When rhombohedral N1 Ti2 Zn1 (R-3m) (+2.4% [1-100] uniaxial strain) is calculated with SCAN, the D(E) averaged from about 0.2 eV below to about 0.2 eV above EF is 0.574 states/eV per atom and the average vF is 3.084 10⁵ m/s.

When A15 Ta₃Au (Pm-3n) (+2.4% [110] uniaxial strain) is calculated with TASK, the D(E) averaged from about 0.2 eV below to about 0.2 eV above EF is 1.184 states/eV per atom.

When Sc3Ru2Ga (P4/mmm) is calculated with r2SCAN+D3(BJ)-ATM, the D(E) averaged from about 0.2 eV below to about 0.2 eV above EF is 0.464 states/eV per atom.

We ran OFR2 on monoclinic Cu6 Ge1 Sc2 (C2/m) and found that its D(E) averaged from about 0.2 eV below to about 0.2 eV above EF is 0.513 states/eV per atom.

When orthorhombic C2 Ca1 Mn2 (Fddd) (ferromagnetic configuration) is calculated with DFT-PBEsol, the D(E) averaged from about 0.2 eV below to about 0.2 eV above EF is 0.674 states/eV per atom, the spin polarization near EF is -53.49 % and the largest local spin magnetic moment μ_spin is 0.807 μ_B.

We ran HISS on orthorhombic Al1 Cu1 Ir1 (Imma) (fixed CoCuAl cell) and found that its D(E) averaged from about 0.2 eV below to about 0.2 eV above EF is 0.391 states/eV per atom.

We ran DFT (r2SCAN) on Cu2Si2PBi3 (C2) and found that its D(E) averaged from about 0.2 eV below to about 0.2 eV above EF is 0.153 states/eV per atom.

When cubic Mg6 Mo1 (Fm-3m) is calculated with DFT (LDA), the D(E) averaged from about 0.2 eV below to about 0.2 eV above EF is 0.864 states/eV per atom, the Hill-averaged shear modulus GH is 25.32 GPa, the modulus of elasticity (Hill average) is 66.15 GPa, the C11 is 75.83 GPa, the C12 is 47.42 GPa and the C44 is 37.27 GPa.